crystal; case; theory; remark; principal ²⁹Si hyperfine value (smallest in size) [MHz]; principal ²⁹Si hyperfine value (middle in size) [MHz]; principal ²⁹Si hyperfine value (largest in size) [MHz]
silicon-I; substitutional B paired with the Cr interstitial (B_Si–Cr_i), charge +1, spin 2, about Cs symmetry, nucleus: Si with 4 Si at 2.35 to 2.36 Å, 4.81 Å from the atom with the most spin, mean of 3 alike; HSE06; the isotropic part lacks core polarization; -4.73; -4.85; -6.84